First-principles data

Ca2MgCu4Ga3 in P-4m2 by PET-OMat-S (machine-learned potential) => Hill shear modulus 17.30 GPa, Young's modulus (Voigt–Reuss–Hill average) 47.50 GPa, elastic constant C$_{11}$ 81.66 GPa, elastic constant C$_{12}$ 44.74 GPa, elastic constant C$_{13}$ 56.40 GPa, elastic constant C$_{33}$ 86.08 GPa
Ba2SrCaSe3S in C2/m, C2/m order with 50% unlike pairs by DFT-r2SCAN => m$_{e}$* 0.42 mₑ
KLiMoO4 in I-4 by DFT-PBEsol (remark: doubtful) => harmonic average of the effective mass of holes over crystal directions 5.419 mₑ
WC-type ZrSe in P-6m2 by DFT (LDA) => B$_{0}$ 137 GPa
SbO$_{2}$IF$_{8}$ in P2$_{1}$/c by DFT (LDA) => frequency of the lowest Γ-point optical mode (negative values denote imaginary frequencies) 53.63 cm⁻¹
MoAl2 in P6422 by MACE-MPA-0 (machine-learned potential) => formation energy per atom -0.22 eV/atom
C$_{10}$H$_{8}$N$_{6}$ in P2$_{1}$, 0.5 GPa by r2SCAN+D3(BJ) (remark: doubtful) => m$_{e}$* 5.17 mₑ
In$_{3}$BN$_{2}$Sb$_{2}$ in Pm by BEEF-vdW => DOS near E$_{F}$ (about ±0.2 eV) 0.173 states/eV per atom
ordered Ba$_{0.5}$Ca$_{0.5}$Ta$_{0.5}$Nb$_{0.5}$O$_{3}$ in F$\bar{4}$3m, uniaxial strain ∥ [001]: +1% by DFT-HSE06 => average volume per atom 13.2 Å³ per atom
Rb$_{2}$AgBiBr$_{6}$ in Fm$\bar{3}$m, +2% [111] uniaxial strain, lateral dimensions fixed by DFT-r2SCAN => strain energy 1.332 meV per atom, σ$_{uniaxial}$ (tensile > 0) 0.640 GPa
SeOH$_{2}$ in Pca2$_{1}$, 1.5 GPa by HSE06+D3 => lattice parameter along the a axis 4.195 Å, b 6.883 Å, c lattice constant 6.530 Å, crystal density 3.416 g/cc, average nearest-neighbour interatomic distance 1.233 Å, d$_{min}$(Se–first shell) 1.479 Å
BaAl2ZrO6 in R32 by QSGW => calculated E$_{g}$ 5.85 eV
L12 USn$_{3}$ by rVV10 (remark: not the ground state; doubtful) => spin polarization around the Fermi energy 48.38 %, highest spin moment of any atom 2.051 Bohr magnetons
C$_{4}$H$_{7}$I$_{2}$NTe$_{2}$ in Cc, uniaxial strain ∥ [001]: +3.6% by DFT-HSE06 => mean ε$_{trans}$ -0.257 %
Sn$_{3}$Ge$_{2}$Si$_{7}$ in Cm by DFT-r2SCAN => d$_{min}$(Sn–first shell) 2.539 Å, largest Sn–ligand distance in the first coordination shell 2.757 Å
Pd$_{3}$In$_{4}$ in C2/m by DFT-PBEsol => calculated E$_{g}$ 0.00 eV
Ta$_{2}$Zn$_{2}$C in R$\bar{3}$m by DFT-PBEsol => B$_{0}$ 146 GPa
Cr$_{2}$FeGaN in P4/mmm, -1.2% (001) biaxial strain by DFT-PBEsol => lattice parameter along the a axis 3.718 Å, c lattice constant 3.770 Å, crystal density 7.761 g/cc, average nearest-neighbour interatomic distance 2.018 Å, d$_{min}$(N–first shell) 1.859 Å, largest N–ligand distance in the first coordination shell 1.885 Å
HfPo in P63/mmc by DFT-r2SCAN => DOS near E$_{F}$ (about ±0.2 eV) 0.319 states/eV per atom
TaNb$_{6}$Co$_{6}$ in R$\bar{3}$m by DFT-PBEsol => average volume per atom 13.8 Å³ per atom
BGa$_{3}$Al$_{3}$Sb$_{7}$ in R3m by DFT-HSE06 => calculated E$_{g}$ 0.00 eV
HfPd$_{4}$Sn$_{3}$ in R$\bar{3}$m by DFT-r2SCAN => average volume per atom 18.6 Å³ per atom
Zn$_{3}$Hg$_{3}$Se$_{5}$Te in P3m1 by DFT-PBEsol => crystal density 6.897 g/cc, average nearest-neighbour interatomic distance 2.535 Å, lattice parameter along the a axis 4.195 Å, c lattice constant 20.86 Å, ⟨d⟩ from the Zn site to its 4 NNs 2.517 Å
CsKOsO4 in I-4, on the lattice of CsRbOsO4 by MACE-MPA-0 (machine-learned potential) => B$_{0}$ 15 GPa